Calculated properties

aqueous-phase rupture of the Si-H bond of the Si model Si(SiH3)(OH)2-H by HF accompanied by H3O⁺, 3 extra explicit H2O, [preassociated etchant] = 1 M, associative mechanism; DLPNO-CCSD(T)/CBS//B3LYP-D4 plus ωB97M-V/SMD solvation (remark: this method missed its lab check; the change with temperature is unreliable); log10 of the Eyring rate constant per bond (s⁻¹) at 80 °C and 1 M preassociated etchant 0.6
amorphous multicomponent oxide with In, Ga and Zn cations in a mole ratio of 1:4:1, O atom (bonded to 3 Ga; 3.14 Å from the defect) at an O vacancy (charge 0; the missing O was bonded to 3 In and 1 Ga; nearest metals Ga at 1.6 Å, In at 1.8 Å, In at 2.6 Å, In at 2.7 Å and Ga at 3.2 Å); HSE06 on r2SCAN geometries (remark: such values missed their lab check; a learned potential made the glass); C_Q(¹⁷O) 3.37 MHz
freestanding rutile-type SnO2 (P42/mnm) nanosheet with (110) faces and a thickness of 6 cation layers, 2×1 cell, bare, doped with 2 N for O and 1 O vacancy per 43 Å² cell, dopants in the middle layers; one-shot HSE06 on r2SCAN+rVV10 orbitals and geometries (remark: not checked against measurements; the k-mesh can miss a band edge); ionisation energy I measured to the upper of the slab's two vacuum levels 8.30 eV; IE (lower-E_vac face) 8.27 eV; electron affinity of the surface with the higher vacuum level 6.41 eV; electron affinity relative to the lower of the film's two vacuum levels 6.38 eV; theoretical energy gap (counting any surface states) 1.89 eV
hydroxylated m-ZrO2(-111) at a bridging OH coverage of 4.5 nm⁻², Ga atom (in C2H6Ga; bonded to 2 C, and to 2 O of the surface) of the adsorbed product of the step O-H* + GaMe3 → O-GaMe2* + CH4, θ = 0.75 nm⁻²; r2SCAN ΔSCF on r2SCAN+rVV10 geometries (remark: its lab check passed, but had no case like this; its calibration, in a metal, may not carry over; the product may have lower forms); Ga 2p3/2 binding energy (referenced to the vacuum level of the adsorbate-free surface, calibrated to one measured line) 1121.30 eV
clean Mo(110), W atom (bonded to 4 N, and to Mo of the surface) of intact adsorbed W(NtBu)2(NMe2)2, θ = 0.65 nm⁻²; RPBE ΔSCF on r2SCAN+rVV10 geometries (remark: not checked against measurements; partly dissociated, with a bond stretched by over 18%; at best metastable, as a reacted form is lower; less sure for a transition metal in a compound); core-level W 4f7/2 binding-energy shift (relative to W bonded to 4 N in gaseous W(NtBu)2(NMe2)2, after adding the adsorbate-free surface's work function) -1.54 eV
HfO2 (hafnium oxide) [Pca2_1], N(O)-Ta(Hf) pair, charge +1, spin 1/2, on the O site with 3 Hf at a mean 2.10 Å, about C1 symmetry, nucleus: O with 3 Hf at 2.03 to 2.15 Å, 2.84 Å from the atom with the most spin; HSE06 (remark: the electron may be partly the host's own); site-projected net spin of p character (PAW sphere) 0.015 electrons
α-alumina, La(Al)-Y(Al) pair, lowest formation energy configuration for each q; DD-r2SCAN (remark: the supercell may bias an open shell's anisotropy; not checked against measurements); lowest diagonal component of the elastic dipole tensor in its principal axes, for charge state +1 and a Fermi level at the valence band edge (positive if it swells the crystal) 37.7 eV; middle of the three eigenvalues of the elastic dipole P, charge state q = +1, Fermi level pinned at the VBM, P > 0 for expansion 54.8 eV; most positive principal value of the elastic dipole tensor for charge state +1, Fermi level pinned at the VBM (positive for an expansive defect) 62.7 eV
polar orthorhombic (Pca21) Hf0.5Zr0.5O2 with Ba on 3.12% of the cation sites and compensating vacancies on 1.56% of the O sites, Zr16Hf15BaO63 SQS supercell, one configuration, matched to the polar phase's (001) plane at -2% biaxial strain, own lowest-energy orientation; HSE06 on r2SCAN+rVV10 geometries (remark: not checked against measurements); relative energy (polar Pca2_1 film = 0) -26.4 meV per formula unit
RhCl3 on C2H5/Rh(111) at a precoverage of 5.0 C2H5/nm², slab cell with a surface area of 1.01 nm²; rev-vdW-DF2 (remark: an adsorbed state may be short-lived; it may split as it lands); adsorbate net charge from Bader charge analysis -0.78 e; change in work function due to adsorption 0.91 eV; ω_max of the adsorbate (harmonic) 316 1/cm
InGaZnO4 [P2/m], Ga on Zn's site next to interstitial O, with its cations ordered, net spin 0 μB at charge +1 and 1 μB at charge 0, in a metastable form at charge +1; HSE06 (remark: one charge is never the lowest (negative U); the pair isn't bound at some charges); configuration-coordinate difference ΔQ between the q = +1 and q = 0 equilibrium geometries 6.03 amu^½ Å; maximum displacement of any atom between the q = +1 and q = 0 geometries 0.88 Å
formation of Si(OH)2(CH3)(OOH) and Si(OH)4 from Si(OH)2(CH3)(OSi(OH)3) and H2O2 in aqueous solution, non-ionized species at 1 mol·L⁻¹ in pure water, solvent not modeled explicitly; DLPNO-CCSD(T)/CBS//B3LYP-D4 plus ωB97M-V/SMD solvation (remark: checked against only a few measurements); free energy of reaction ΔGr (T = 25 °C) 25.9 kJ/mol
a Si vacancy with added 3 H near the interface of nitrided SiO2 on 4H-SiC(11-20), 2.2 Å into the 4H-SiC from interface 1; HSE06 (remark: one site in one model; a nearby site is lower; a lower state of another sort isn't counted; not checked against measurements); binding energy (positive if bound) relative to 3 free H atoms (Fermi level at the CBM of 4H-SiC) 11.60 eV
NbSi2 (niobium disilicide) [P6_222], self-supporting film (orientation (10-11), thickness 0.78 nm), atomic layers: 20, termination: Si on both faces, as-cut spacing to next Si layer: 0.67 Å; PBEsol on rescaled r2SCAN geometries (remark: partly reconstructed from the ideal cut); DOS at EF 0.287 states/(eV atom)
single layer of MoS2, modified by S→Cl substitution at 2.9 per nm², recoil ejection of MoCl from the surface, MoCl (bridging ligands included) given a 14.76 eV kick normal to and out of the surface, 4 Mo-S, 1 Mo-Cl and 2 Cl-Mo bonds to the surface, Mo lying 1.90 Å below the top atom, 1.40 nm² lateral cell, 0 K, one MD run; r2SCAN molecular dynamics; change in potential energy ΔU at t = 125.67 fs 8.69 eV; change in potential energy ΔU at t = 151.87 fs 8.91 eV; change in potential energy ΔU at t = 183.35 fs 9.17 eV; change in potential energy ΔU at t = 230.36 fs 10.15 eV; change in potential energy ΔU at t = 287.92 fs 10.56 eV; change in potential energy ΔU at t = 351.61 fs 10.52 eV
perovskite BaTiO3 with 1 Ga_Ti and 1 Ta_Ti substitutions in 8 formula units, most stable arrangement identified, unstressed, Cm (No. 8), pseudo-cubic frame a ≤ b ≤ c, mechanically clamped monodomain at 0 K; GGA-PBEsol (remark: the same calculation in r2SCAN+rVV10 missed its lab check; seems to include a switch that may be irreversible; the cell is polar, so this may be a frozen ferroelectric's response); large-signal permittivity along b over ±1 MV/cm 111; field-induced polarization at 1 MV/cm along the b axis, for the stiffer field polarity 5.23 μC/cm2; energy stored per unit volume in a 1 MV/cm field along the stiffer of the ±b directions 2.49 J/cm³; induced polarization ΔP at E = 1 MV/cm in the more polarizable sense of b 14.26 μC/cm2; stored energy density ∫E dP from 0 to 1 MV/cm along b, on the softer side of the P–E curve 5.67 J/cm³
Al0.25Ga0.75N/Si3N4 heterostructure formed on the polar surfaces of Al0.25Ga0.75N, N atom (bonded to 1 Al at 1.82 Å and 2 Ga at 1.85 to 1.87 Å; 3.6 Å from the defect's centre; 0.9 Å into the Al0.25Ga0.75N from the interface at the N face (000-1) of Al0.25Ga0.75N) at an N vacancy (charge +1; 2.3 Å into the amorphous Si3N4 from the interface at the N face (000-1) of Al0.25Ga0.75N) in a stack; PBEsol ΔSCF on HSE06 geometries (remark: atoms' shifts narrowly missed their lab check; one small model of the interface; includes a wider rearrangement of the stack; a bond of the stack has broken; a lower structure may be missing); N 1s core-level shift (CLS) referenced to the same atom in the defect-free cell -2.09 eV; initial-state contribution to the N 1s core-level shift relative to the same atom without the defect -1.56 eV; screening part of the defect-induced N 1s core-level shift (same atom, with vs. without the defect) -0.53 eV
Sb_4/SiO2(101) (α-cristobalite, 2.4 OSiMe3 nm⁻², 2.4 OH nm⁻²), lowest-lying isomer found, unreacted with the support; GGA-PBEsol (remark: the same calculation in r2SCAN+rVV10 missed its lab check; an atom lies within the surface; may include a change of the surface itself; includes the cost of raising sunken adatoms to the surface); cluster binding energy per atom vs. separated adatoms on the surface (positive = bound) 2.63 eV
bare β-Si3N4(0001), C atom (bonded to 3 C) of intact adsorbed Ru(EtCp)2, coverage 0.67 per nm²; HSE06 ΔSCF on r2SCAN+rVV10 geometries (remark: its lab check passed, but had no case like this; the surface is metastable, as it has a lower form; partly dissociated, with a bond stretched by over 18%; less sure, as electrons probably drifted into a level that the hole pulls down); C 1s binding energy (referenced to the vacuum level of the adsorbate-free surface, calibrated to one measured line) 290.38 eV
SiHI2 adsorbate on RhSi(011) in the MnP structure type (axis setting b < a < c), Si-terminated and precovered with 10.1 F atoms per nm², slab cell with a surface area of 1.58 nm²; RPBE//rev-vdW-DF2 (remark: the same calculation in rev-vdW-DF2 missed its lab check on clean surfaces; the surface itself rearranges; the layer rearranges into a lower form than its reference; the layer has a lower arrangement that the search missed; may include a further rebuilding of the surface); E_form (ref. HI(g), SiH4(g), H2(g)) -1.69 eV
VN (vanadium nitride) [P-6m2], Ca(V); r²SCAN (remark: not checked against measurements; a structure wasn't relaxed in its final electronic state); dissolution energy of Ca with elemental bulk Ca and V as reference states 4.76 eV
F on O's site in amorphous In-Ga-Zn oxide (In:Ga:Zn = 1:3:6); HISS (remark: a learned potential made the glass; not checked against measurements; some of the neutral vacancies are shallow in r2SCAN, and may ionise in a larger cell); standard deviation over sites of the Fermi level, counted upwards from the conduction band minimum, at which the ion takes two electrons and parts into a neutral O vacancy and a distant ion (charge +1) 0.26 eV
Cl-terminated Ge(001)-(2×1) except at the reaction site, reaction SiH3CH3(g) → SiH3* + CH3* (dissociative adsorption) at the two atoms of one dimer (bare Ge and bare Ge), in-plane supercell area 2.56 nm²; rev-vdW-DF2//r2SCAN+rVV10 (remark: not checked against measurements); energy of adsorption before reaction, with negative values for bound states -0.82 eV; reaction energy relative to the separated reactants -1.40 eV
the product complex of the gas-phase ligand exchange Nb(N(CH3)2)5 + BH3 → NbH(N(CH3)2)4 + BH2N(CH3)2, singlet; ωB97X-D3(BJ); entropy change from the isolated reactants at 298 K and 1 bar -182.9 J/(mol K); N···B separation in the additional bonding contact between the reactants 1.59 Å; MBO of the extra N–B bond between the two reactants 0.74; net Hirshfeld charge on the first reactant moiety 0.31 e
bare Si(100), with buckled dimers (p(2×2)), one impact of a neutral 50 eV Xe atom, incident along the normal, aimed at a point 0.1 Å from the highest Si atom, on a line that passes 0.10 Å from Si at the top and 1.82 Å from Si 1.4 Å below the top, slab at 0 K, at the moment of the greatest force on the projectile; r2SCAN molecular dynamics (remark: one trajectory, not a mean); force acting on the projectile 28.7 eV/Å; distance r from the incident particle to the nearest Si atom 1.83 Å; kinetic energy E_kin of the bombarding particle 34.46 eV
Si44O66 model of amorphous SiOₓ with x = 1.5, reaction Si-Si + H2 → Si-H + H-Si of one molecule with one Si-Si bond, at one 2.41 Å bond picked as typical, with the attacked Si bonded to 4 Si, and the leaving Si to 2 O and 2 Si at angles of 102°, 110° and 118° to the bond, in the product; r2SCAN+rVV10 (remark: the glass is a bond-switching model); Bader charge on Si at the site of attack 0.92 e; net Bader charge on the departing Si 2.36 e; AIM charge on the attacking hydrogen atom from the reactant molecule -0.62 e; Bader effective charge of the H atom that undergoes transfer -0.66 e
O vacancy near the interface of the (001) face of monoclinic ZrO2 on amorphous SiO2, 4.6 Å into the amorphous SiO2 from interface 2, at a site bonded to 2 Si, Fermi level at the VBM of monoclinic ZrO2, against O2 molecules; HSE06 (remark: one site in one model; not checked against measurements); ΔEf, charge state +1 4.29 eV; ΔEf, charge state 0 5.65 eV
otherwise clean InP(110), reaction CH3* + H* → CH4(g) (recombinative desorption) at two bonded surface atoms (In-CH3 and P-H), 1.47 nm² cell; HSE06-D3(BJ)//r2SCAN+rVV10 (remark: not checked against measurements); E_rxn to fully separated products -0.02 eV; energy change of reaction up to the adsorbed products -0.27 eV; E_des of the gaseous product 0.25 eV
Cl/TiN(100) at a coverage of 11.2 atoms/nm² on the initially bare surface, recoil ejection of TiCl from the surface, TiCl pushed outward along the surface normal as a whole, 1 Ti-N and 4 Ti-Cl bonds to the substrate, Ti 2.28 Å under the highest atom, 0.71 nm² surface cell, 0 K; r²SCAN; mean Bader charge on the bonded N neighbors before the kick -1.79 e
polar orthorhombic (Pca21) HfO2 with Y on 6.25% of the cation sites and V on 6.25% of the cation sites, stress-free, one Hf28Y2V2O64 SQS, monodomain, 1 = long axis, 3 = polarization direction with fluorite as the nonpolar reference; GGA-PBEsol (remark: not checked against measurements; functionals disagree widely); piezo coefficient d33 -1.4 pm/V; piezoelectric strain coefficient d33,f of a laterally clamped film, along c -3.46 pm/V
rutile TiO2, clean (110) surface, ordered monolayer of the carboxylic acid C11H5F17O2 (R-COOH → RCOO* + H*, R = 1H,1H,2H,2H-perfluorodecyl, H* on a surface anion); BEEF-vdW on rev-vdW-DF2 geometries (remark: not checked against measurements; sensitive to the slab's thickness; a small difference, which magnifies errors; at one density or more, protons moved, so the layer isn't quite the equation's product); differential reaction energy per molecule from 2.61 to 3.49 molecules/nm² (negative = favorable) -1.7 eV
w-aluminum nitride, N(i)-N(i) pair, charge -1, spin 1/2, about C1 symmetry, nucleus: Al with 4 N at 1.82 to 1.90 Å, 4.18 Å from the atom with the most spin; r2SCAN on HSE06 geometries; ²⁷Al CQ -5.03 MHz; spin density integrated over the atom's Voronoi cell 0.006 electrons
H2* + Cl* → HCl* + H* on Al/Sc-terminated Al3Sc(111) with a Cl precoverage of 8.6 per nm², slab cell with a surface area of 1.16 nm²; rev-vdW-DF2 (remark: not checked against measurements); reaction energy relative to isolated adsorbed species, without coadsorbate interactions 0.86 eV